r2SCAN gives ZrTa2ReOs2 (Pmma) a formation energy of -0.48 eV per atom.
r2SCAN gives Zr$_{3}$Be$_{2}$C$_{3}$ (zirconium beryllium carbide) (R3m) a volume of 11.1 Å³ per atom.
DD-RSH-CAM predicts that CaSiN2 (I-42d) has a computed excess of the least direct gap over the band gap by DD-RSH-CAM of 0.20 eV.
r2SCAN gives Li$_{3}$S$_{3}$Sb (R3c) a volume of 19.9 Å³ per atom.
r2SCAN+rVV10 gives NaSbSe$_{2}$ (P6$_{3}$/mmc) a computed band gap of 0.67 eV. When NaSbSe2 (Fm-3m) is measured, the band gap is 1.3 eV (298 K, approximate).
r2SCAN+D4 predicts that H$_{3}$LiO$_{6}$Pt$_{2}$ (Cm) has a magnetic moment of 0.00 μB per atom.
PBEsol+DMFT at 600 K with a fixed double counting predicts that the La-Ni compound La$_{2}$Ni$_{17}$ (R$\bar{3}$m) (double counting: fixed, kelvin: 600) has a magnetic ions' share of the states at the poorer edge of the gap by DMFT, taken as 0 if there is no gap or a wide band sets it of 0.0 %.
r2SCAN gives double perovskite MoO$_{6}$Sr$_{2}$V a formation energy of -2.87 eV per atom.
r2SCAN gives Ti2CoH6 (Fm-3m) a magnetic moment of 0.22 μB per atom.
r2SCAN+rVV10 gives NbI$_{2}$ (niobium iodide) (F$\bar{4}$3m) a magnetic moment of 0.00 μB per atom.
r2SCAN predicts that C$_{4}$CdHgN$_{4}$ (P$\bar{4}$3m) has a formation energy of 0.46 eV per atom.
r2SCAN+rVV10 gives Cs$_{2}$SrHgBr$_{6}$ (cesium strontium mercury bromide) (Fm$\bar{3}$m) a volume of 37.6 Å³ per atom.
r2SCAN+rVV10 predicts that KN$_{2}$Nb$_{3}$O$_{4}$ (Amm2) has a largest atomic moment of 0.30 μB, a magnetisation of 0.15 T and a lead of parallel spins over the best other order of 0.0 meV per magnetic atom.
r2SCAN+rVV10 gives the Cs-Mg-Hg-Bi compound CsMg$_{3}$HgBi$_{3}$ (Pmm2) a magnetic moment of 0.00 μB per atom.
r2SCAN gives the Pr-Zn-Bi compound Pr$_{3}$ZnBi$_{5}$ (P6$_{3}$/mcm) (remark: 4f moments left out) a magnetic moment of 0.00 μB per atom.
r2SCAN+D4 gives AtAuO$_{2}$ (C2/m) a formation energy of -0.03 eV per atom.